Task: estimate the r2SCAN+U result for Li4BaCu3F12 (lithium barium copper fluoride) (Im-3).
Answer: other spins edge below the valence band top 0.27 eV and other spins edge above the conduction band bottom 2.88 eV

Task: estimate the r2SCAN+U result for ZnIn2CrO6 (P1).
Answer: other spins edge below the valence band top 0.45 eV and other spins edge above the conduction band bottom 1.60 eV

Task: estimate the r²SCAN result for PtCrGeO6 (P42nm).
Answer: other spins edge below the valence band top 0.42 eV and other spins edge above the conduction band bottom 1.18 eV

Task: estimate the r²SCAN result for Li8AmO6 (lithium americium oxide) (R-3).
Answer: other spins edge below the valence band top 1.93 eV and other spins edge above the conduction band bottom 1.81 eV

Task: estimate the r2SCAN+rVV10 result for C24H24CuN6O14S2 (P-1).
Answer: other spins edge below the valence band top 0.27 eV and other spins edge above the conduction band bottom 0.38 eV

Q: What does r2SCAN+U give for PbMn(SeO4)2 (R32)?
A: The other spins edge below the valence band top is 0.94 eV and the other spins edge above the conduction band bottom is 0.23 eV.

Q: What does r2SCAN+U give for NbW3(PO4)6 (P1)?
A: The other spins edge below the valence band top is 2.67 eV and the other spins edge above the conduction band bottom is 0.42 eV.

Q: What does r²SCAN give for GdTa4O12 (gadolinium tantalum oxide) (Pm)?
A: The other spins edge below the valence band top is 0.07 eV and the other spins edge above the conduction band bottom is 3.04 eV.

Task: estimate the r2SCAN+U result for KMnPO3F3 (P21/c).
Answer: other spins edge below the valence band top 1.13 eV and other spins edge above the conduction band bottom 2.02 eV

Task: estimate the r²SCAN result for FrEuO2 (francium europium oxide) (P63/mmc).
Answer: other spins edge below the valence band top 1.22 eV and other spins edge above the conduction band bottom 2.20 eV

Q: What does r2SCAN+U give for Bi2MnCrO6 (P1)?
A: The other spins edge below the valence band top is 1.00 eV and the other spins edge above the conduction band bottom is 1.51 eV.

Task: estimate the r2SCAN+U result for Ca2MgFe(CO3)4 (P-1).
Answer: other spins edge below the valence band top 1.03 eV and other spins edge above the conduction band bottom 0.73 eV

Task: estimate the r2SCAN+U result for MnV3(PO4)6 (P1).
Answer: other spins edge below the valence band top 0.97 eV and other spins edge above the conduction band bottom 0.16 eV

Q: What does r2SCAN+U give for Rb3NpF7 (rubidium neptunium fluoride) (Cm)?
A: The other spins edge below the valence band top is 2.20 eV and the other spins edge above the conduction band bottom is 0.59 eV.

Q: What does r²SCAN give for Gd(IO3)3 (P21/c)?
A: The other spins edge below the valence band top is 0.07 eV and the other spins edge above the conduction band bottom is 0.02 eV.

Task: estimate the r2SCAN+U result for KCdPuBr6 (P-31c).
Answer: other spins edge below the valence band top 1.04 eV and other spins edge above the conduction band bottom 1.15 eV